r2SCAN+rVV10 run on I/Cu(111) with 4.6 I atoms nm⁻² adsorbed on the originally clean surface, 0.66 nm² cell (remark: from a provisional projection) finished: initial-state average ICOHP of the back bonds to Cu left unbroken, for surface Cu that gains 1 added I neighbours = -0.86 eV, final-state average ICOHP of the unbroken back bonds to Cu of surface Cu atoms having 1 added I neighbours = -0.83 eV